According to DFT (r2SCAN), Mn2GeAs (P-6m2) has a largest local moment of 3.49 μ_B, a net magnetization of 1.16 T, a modulus of the electron spin polarization P(EF) of 3 % and a lowest energy among non-FM spin configurations, referenced to FM of 6 meV per magnetic atom. At the r2SCAN+rVV10 level, nickel scandium telluride (Ni2Sc2Te5) (R-3m) shows a largest local moment of 0.20 μ_B, a net magnetization of 0.01 T and a modulus of the electron spin polarization P(EF) of 4 %. At the DFT (r2SCAN) level, calcium zirconium oxide (CaZrO) (P3m1) (remark: the magnetic order is undecided) shows a largest local moment of 0.11 μ_B, a net magnetization of 0.00 T, a modulus of the electron spin polarization P(EF) of 1 % and a lowest energy among non-FM spin configurations, referenced to FM of 3 meV per magnetic atom. According to r2SCAN+U, calcium nickel oxide (Ca4NiO5) (C2/m) (remark: the magnetic order is undecided) has a largest local moment of 1.72 μ_B, a net magnetization of 0.18 T and a lowest energy among non-FM spin configurations, referenced to FM of 0.0 meV per magnetic atom. According to hybrid DFT (HSE06), magnesium iridium oxide (Mg3IrO6) (R-3) has a largest local moment of 1.29 μ_B, a net magnetization of 0.00 T and a lowest energy among non-FM spin configurations, referenced to FM of -30 meV per magnetic atom. According to DFT (r2SCAN), tantalum vanadium germanide (TaVGe2) (P21) (remark: the magnetic order is undecided) has a largest local moment of 0.29 μ_B, a net magnetization of 0.00 T, a modulus of the electron spin polarization P(EF) of 0.00 % and a lowest energy among non-FM spin configurations, referenced to FM of 0.0 meV per magnetic atom. According to r2SCAN+U+rVV10, Ge3MoO6 (P-1) has a largest local moment of 1.06 μ_B, a net magnetization of 0.00 T and a lowest energy among non-FM spin configurations, referenced to FM of -49 meV per magnetic atom. According to r2SCAN+U, nickel palladium chloride (NiPdCl4) (P2/m) has a largest local moment of 1.68 μ_B, a net magnetization of 0.00 T and a lowest energy among non-FM spin configurations, referenced to FM of -2 meV per magnetic atom. At the DFT (r2SCAN) level, Zn3Fe2GeS8 (Pc) shows a largest local moment of 3.42 μ_B, a net magnetization of 0.00 T and a lowest energy among non-FM spin configurations, referenced to FM of -483 meV per magnetic atom. According to r2SCAN+U, yttrium cobalt manganese oxide (Y4Co3MnO14) (R-3m) (remark: the magnetic order is undecided) has a largest local moment of 2.67 μ_B, a net magnetization of 0.19 T and a lowest energy among non-FM spin configurations, referenced to FM of -4 meV per magnetic atom. At the DFT (r2SCAN) level, manganese iron selenide (Mn2FeSe3) (P4/nmm) shows a largest local moment of 4.32 μ_B, a net magnetization of 0.00 T, a modulus of the electron spin polarization P(EF) of 0.00 % and a lowest energy among non-FM spin configurations, referenced to FM of -116 meV per magnetic atom. At the r2SCAN+U+rVV10 level, Fe3TeI4 (Pc) shows a largest local moment of 3.64 μ_B, a net magnetization of 0.00 T, a modulus of the electron spin polarization P(EF) of 0.00 % and a lowest energy among non-FM spin configurations, referenced to FM of -20 meV per magnetic atom.